Simulation summary

PET-OMAD-S (machine-learned potential) predicts that Mg substituting for Ta in TaTe4 (space group C2/c) (1 in 6) has a substitutional energy of 0.29 eV.